Calculated properties

| formula | symmetry | system | experimental value | theory | result |
|---|---|---|---|---|---|
| Mg2IrAg | #216 | - | - | r²SCAN | cell volume per atom 16.5 Å³/atom |
| ordered Rb0.75K0.25BaTiNbO6 | #160 | - | - | r²SCAN | shear elastic modulus 35 GPa; Young's modulus 96 GPa |
| PaMn2 | Fd-3m | - | - | r2SCAN, from the optical spectrum | plasma frequency of the conduction electrons 3.07 eV |
| Gd2S3-type Y2O3 | #62 | - | Y2O3 (Ia-3): thermal conductivity = 13.4 W/(m K) (single crystal, undoped) | Boltzmann equation in the hybrid HSE06 | proportion of lattice thermal conductivity due to interband phonon tunnelling at room temperature (Boltzmann transport, HSE06) 21.65 %; maximum-to-minimum directional phonon thermal conductivity ratio at room temperature from HSE06 2.6; HSE06 lattice thermal conductivity along the least conductive direction at room temperature 1.62 W m-1 K-1; mean fractional phonon linewidth ⟨Γ/ω⟩ at room temperature from HSE06 4.9 %; mean phonon thermal conductivity at room temperature from Boltzmann transport with the HSE06 hybrid functional 2.91 W m-1 K-1 |
| RbAsOF2 | P212121 | - | - | HSE06 | calculated minimum direct energy gap 5.46 eV |
| LiVRuSi | P4/nmm | - | - | r²SCAN | cell volume per atom 12.7 Å³/atom |
| SrWMoO7 | #14 | temperature: 300 | - | r²SCAN | LTC in the direction of easiest heat flow at room temperature from the phonon Boltzmann equation at the r2SCAN level 0.89 W m-1 K-1; isotopically pure average lattice thermal conductivity at room temperature (r2SCAN, BTE) 0.76 W m-1 K-1; four-phonon scattering fraction for heat-carrying modes at room temperature from the Boltzmann transport equation with r2SCAN 32.3 %; phonon mean free path at 50% cumulative lattice thermal conductivity at room temperature (BTE, r2SCAN) 3.2 nm; phononic thermal conductivity κ_ph parallel to the crystallographic a axis at room temperature from the BTE at the r2SCAN level 0.87 W m-1 K-1; b-axis lattice thermal conductivity at room temperature from the Boltzmann transport equation with r2SCAN 0.66 W m-1 K-1 |
| BiIrTe6 | #148 | - | - | r²SCAN | volumetric mass density 7.47 g/cm3; formation energy with respect to competing phases 112 meV per atom; cohesive energy 3.00 eV per atom; electronic density of states at the Fermi level N(E_F) 0.19 per eV per atom |